Compound	Space group	Case	Theory	Remark	Result
MoSSe	#187	bismuth dopant on a molybdenum site (next to 6 Se), 1 in 8	rev-vdW-DF2	doubtful	substitution energy 5.7 eV
VNbO₄	#109	-	r²SCAN+rVV10	-	net magnetic moment μ 0.3 Bohr magnetons per atom
CoPtCu	#156	ruthenium dopant on a cobalt site, 25% Ru	rSCAN	-	average DOS within approximately ±0.4 eV of the Fermi level 0.720 states/eV per atom; electron spin polarization in an energy window around E_F -46.62 %; total magnetic moment per cell 8.229 μ_B; maximum atom-resolved spin moment 2.040 μ_B
GeSi₃	#63	(110) surface, 19.0 Å film, hydrogen-capped	HSE06@PBE	-	calculated energy band gap 1.3 eV
Zn₅S₃SeTe	#44	(100) surface, 7.9 Å film	PBEsol	-	EA 3.7 eV
HfSSe	#160	-	PBE0@PBE	-	calculated E_g (direct) 2.571 eV
Cr₂ICl₂Br₃	-	two-dimensional structure	PBEsol	-	net magnetic moment μ 0.8 Bohr magnetons per atom
GePbCSn	#160	-	PBE+D3(BJ)	-	average DOS within approximately ±0.2 eV of the Fermi level 0.191 states/eV per atom